With r²SCAN+rVV10, we obtain for NbTaSi₂C₄ (P3m1) (-4.5% biaxial strain parallel to (10-10), zero out-of-plane strain) (remark: doubtful) an average DOS within approximately ±0.2 eV of the Fermi level of 0.301 states/eV per atom.

Calculations on Ti₃VC₂N₂ (P4/mmm) with MN15-L yield an average DOS within approximately ±0.2 eV of the Fermi level of 0.375 states/eV per atom.

Calculations on the Ir-Cu-Ni compound Ir₂Cu₂Ni (R-3m) with HSE06 yield an average DOS within approximately ±0.2 eV of the Fermi level of 0.455 states/eV per atom, a spin polarisation near the Fermi level of 1.47 % and a largest local magnetic moment (spin contribution) of 1.149 μ_B.

With LDA, we obtain for HfTiZn2 (Fm-3m) an average DOS within approximately ±0.2 eV of the Fermi level of 0.307 states/eV per atom and a Fermi-surface average of vF of 3.071 10⁵ m/s.

Calculations on dhcp Pd with r2SCAN yield an average DOS within approximately ±0.2 eV of the Fermi level of 2.153 states/eV per atom and a Fermi-surface average of vF of 2.367 10⁵ m/s.

With PBEsol, we obtain for W₃Ti₃Ge₂Si (P-62m) an average DOS within approximately ±0.2 eV of the Fermi level of 0.819 states/eV per atom.

With HSE12s+SOC, we obtain for the Ga-Al compound GaAl₃ (C2/m) an average DOS within approximately ±0.2 eV of the Fermi level of 0.320 states/eV per atom and a Fermi-surface average of vF of 14.10 10⁵ m/s.

Calculations on the titanium sulfide TiS (P-62m) with r2SCAN yield an average DOS within approximately ±0.2 eV of the Fermi level of 0.586 states/eV per atom.